Calculated properties

Crystal & Case & Functional & Remark & q(E_F = E_VBM), 4H-SiC [e] & Most stable charge state when E_F lies at the CBM of 4H-SiC [e] \\
\hline
Si vacancy with N in place of C beside it near the interface of nitrided SiO2 on the polar faces of 4H-SiC & nitrided SiO2/4H-SiC interface 1 (Si face, (0001)), 3.2 Å into the 4H-SiC & HSE06 & one site in one model; shallow levels aren't counted; the defect moves or rebonds away from this site; includes a wider rearrangement of the stack; its rebonding leaves an atom further out short of a bond; a broken-symmetry spin state & 3 & -3 \\